First-principles data

compound	space group	system	theory	remark	result	experiment
orthorhombic Mg8Au3Sn2	Cmmm	-	r2SCAN	-	a 9.206 angstrom; b-axis length 13.67 angstrom; unit cell dimension c 4.601 angstrom; ρ_calc 5.865 g/cm³; nearest-neighbor distance averaged over all atoms 2.818 angstrom; minimum atomic pair distance r_min 2.799 angstrom	-
monoclinic Co3C2Se2O10	C2/m	substitutional Fe on the Co site (FeCo) (site 1 of 2), 1 in 6	r²SCAN+rVV10	-	net spin magnetization integrated over the cell 19 μ_B; largest on-site spin moment 3.531 μ_B	-
trigonal Ta4Al2CN	P-3m1	(11-20) surface plane, 6.0 Å film	r2SCAN	-	nearest-neighbor distance averaged over all atoms 2.240 angstrom; geometric slab thickness excluding atomic radii 4.578 angstrom; minimum atomic pair distance r_min 2.011 angstrom	-
tetragonal La5SiTe4	I4/m	(001) surface plane, 12.7 Å film	HSE06	-	calculated band gap 0.00 eV	-
rhombohedral Pb4GeTe5	R-3m	(11-20) surface plane, 8.9 Å film	r2SCAN	-	valence band maximum below the vacuum level 4.86 eV	-
rhombohedral Co2AgAl4	R-3m	(11-20) surface plane, 5.6 Å film	MACE-MPA-0 (machine-learned potential)	-	surface energy γ 1.35 J/m^2	-
monoclinic MgHgZn4Te6	Cm	-	vdW-DF3-opt1	doubtful: it includes the strain energy of another functional's geometry	heat of formation -0.40 eV per atom	-
trigonal Sn3PtS4Se4	P3m1	neutral Sn on the Se site (SnSe) (site 4 of 4), 48-atom cell, from the pure elements	HSE06	doubtful: it includes the strain energy of another functional's geometry	formation enthalpy 1.72 eV	-
triclinic SrAg8Ga4	P-1	substitutional Cu on the Ag site (CuAg) (10-fold site), 1 in 16	LDA	doubtful: it includes the strain energy of another functional's geometry	substitution energy E_sub 0.17 eV	-
cubic AgAl7	Fm-3m	-	MS-B86bl	-	DOS within ~0.4 eV of E_F 0.345 states/eV per atom	-
MnCo4	I4/m	-	PET-OMat-S (machine-learned potential)	-	wavenumber of the lowest-lying optical phonon at the Brillouin zone centre (negative if imaginary) 169.5 cm^-1	-
SrHfO3	R-3c	neutral Hf-on-Sr antisite, 40-atom cell	TM	-	calculated largest energy gap near the Fermi level 3.207 eV; calculated electronic gap between occupied and empty levels 0.980 eV	undoped SrHfO3 (cubic perovskite, Pm-3m): band gap 6.1 eV
tetragonal Sr2Rh4AgSn3	P-4m2	neutral vacant Sn site (VSn) (4-fold site), 30-atom cell	HSE06	-	DOS within ~0.4 eV of E_F 0.297 states/eV per atom	-
monoclinic Ge2STe	P21/m	(010) surface plane, 10.0 Å film	r2SCAN	-	valence band maximum below the vacuum level 5.04 eV	-
YAgS2	Pnma	neutral Y interstitial, 32-atom cell, from the pure elements	OFR2	doubtful: it includes the strain energy of another functional's geometry	formation enthalpy -0.46 eV	-
rhombohedral Bi2AsS	R-3m	(11-20) surface plane, 8.0 Å film	HSE06	-	vacuum work function 4.04 eV	-
antifluorite Na2Se	-	substitutional As on the Se site (AsSe), 1 in 8	PBEsol+SOC	-	net spin magnetization integrated over the cell 0.980 μ_B; largest on-site spin moment 0.305 μ_B; maximum absolute local orbital moment 0.050 μ_B	-
orthorhombic LiAgCuTaTe4	P222	-	PBEsol	-	heat of formation -0.33 eV per atom	-
BaSrPd2Zn2	P-3m1	neutral Pd vacancy, 24-atom cell	r2SCAN	-	average nearest-neighbor outward relaxation at the defect site 0.121 angstrom; maximum displacement of a host atom from its unrelaxed position 0.121 angstrom	-
monoclinic ZrSnTe4	P2/m	nanosheet, 2 layers	r²SCAN+D3(BJ)-ATM	-	vacuum work function 5.45 eV	-
Pt7Al	Fm-3m	-	PBEsol	-	DOS within ~0.4 eV of E_F 0.974 states/eV per atom	-
monoclinic Mg5HfAu6	C2/m	(100) surface plane, 13.9 Å film	HISS	-	DOS within ~0.2 eV of E_F 0.292 states/eV per atom	-
hexagonal TaNbInC	P-6m2	(11-20) surface plane, 4.7 Å film	HISS	-	DOS within ~0.2 eV of E_F 0.373 states/eV per atom	-
Ta8BiS15	R3m	-	r²SCAN+D3(BJ)	-	a 6.727 angstrom; unit cell dimension c 36.97 angstrom	-